Calculated properties

Crystal; Space group; Functional; Result
BiInSe; Pnma; r2SCAN+rVV10; "electron effective mass in the lightest direction 0.11 mₑ; m*e along the heaviest axis 0.19 mₑ; CB to CB+1 separation ΔE at the CBM k-point 0.77 eV; smallest splitting between the lowest and next conduction bands near the conduction band minimum 0.59 eV; splitting between the spin-up and spin-down conduction band minima 0.00 eV; mh* along the lightest direction 0.54 mₑ"
BeAs2; I4122; r²SCAN; "electron effective mass in the lightest direction 0.29 mₑ; m*e along the heaviest axis 0.45 mₑ; CB to CB+1 separation ΔE at the CBM k-point 1.22 eV; smallest splitting between the lowest and next conduction bands near the conduction band minimum 0.75 eV; splitting between the spin-up and spin-down conduction band minima 0.00 eV; mh* along the lightest direction 0.24 mₑ"
ottemannite Sn2S3; Pnma; a calculation of effective masses (r2SCAN on HSE06+D3's structure, without spin-orbit coupling); "electron effective mass in the lightest direction 0.36 mₑ; m*e along the heaviest axis 1.81 mₑ; m*_DOS,e 2.81 mₑ; CB to CB+1 separation ΔE at the CBM k-point 0.00 eV; smallest splitting between the lowest and next conduction bands near the conduction band minimum 0.00 eV; splitting between the spin-up and spin-down conduction band minima 0.00 eV"